Calculated properties

compound & space group & functional & result \\
\hline
Ni7Hf3Si4 & C2/m & r2SCAN & average volume of hafnium atoms by Bader partitioning 12.8 Å^3; average volume of nickel atoms by Bader partitioning 12.7 Å^3; average volume of silicon atoms by Bader partitioning 13.8 Å^3 \\
IrRhMg2O8 & Cmmm & r2SCAN & average volume of magnesium atoms by Bader partitioning 4.6 Å^3; average volume of rhodium atoms by Bader partitioning 10.3 Å^3; average volume of iridium atoms by Bader partitioning 10.4 Å^3; average volume of oxygen atoms by Bader partitioning 12.4 Å^3 \\
In3AgSr & Cmcm & r2SCAN & average volume of strontium atoms by Bader partitioning 21.6 Å^3; average volume of silver atoms by Bader partitioning 27.2 Å^3; average volume of indium atoms by Bader partitioning 28.3 Å^3 \\
CaPt7Sb2P2 & I4/mmm & r2SCAN & average volume of calcium atoms by Bader partitioning 10.5 Å^3; average volume of platinum atoms by Bader partitioning 20.3 Å^3; average volume of antimony atoms by Bader partitioning 22.4 Å^3; average volume of phosphorus atoms by Bader partitioning 14.5 Å^3 \\
BaVS3 & Pnma & r2SCAN & average volume of barium atoms by Bader partitioning 26.9 Å^3; average volume of vanadium atoms by Bader partitioning 9.3 Å^3; average volume of sulfur atoms by Bader partitioning 27.5 Å^3 \\
SnGaS3 & P21 & r2SCAN+rVV10 & average volume of gallium atoms by Bader partitioning 12.9 Å^3; average volume of tin atoms by Bader partitioning 17.9 Å^3; average volume of sulfur atoms by Bader partitioning 28.0 Å^3 \\
Be2TeSe & I-42d & r2SCAN & average volume of beryllium atoms by Bader partitioning 2.7 Å^3; average volume of tellurium atoms by Bader partitioning 40.1 Å^3; average volume of selenium atoms by Bader partitioning 33.8 Å^3 \\
AlGa2Pd4Ca & R-3m & r2SCAN & average volume of calcium atoms by Bader partitioning 13.7 Å^3; average volume of palladium atoms by Bader partitioning 21.3 Å^3; average volume of gallium atoms by Bader partitioning 15.3 Å^3; average volume of aluminum atoms by Bader partitioning 5.9 Å^3 \\
Tl2PbO4 & Fd-3m & r2SCAN & average volume of thallium atoms by Bader partitioning 16.4 Å^3; average volume of lead atoms by Bader partitioning 25.6 Å^3; average volume of oxygen atoms by Bader partitioning 14.5 Å^3 \\
K2CsAt3 & P-3m1 & r2SCAN+rVV10 & average volume of cesium atoms by Bader partitioning 42.4 Å^3; average volume of potassium atoms by Bader partitioning 23.8 Å^3; average volume of astatine atoms by Bader partitioning 69.8 Å^3 \\
In2UBr2Cl4 & C2/m & r2SCAN+U & average volume of indium atoms by Bader partitioning 34.1 Å^3; average volume of uranium atoms by Bader partitioning 19.4 Å^3; average volume of bromine atoms by Bader partitioning 40.5 Å^3; average volume of chlorine atoms by Bader partitioning 32.7 Å^3 \\
Ba2HgS3 & Pnma & r2SCAN+rVV10 & average volume of barium atoms by Bader partitioning 26.7 Å^3; average volume of mercury atoms by Bader partitioning 22.9 Å^3; average volume of sulfur atoms by Bader partitioning 30.4 Å^3 \\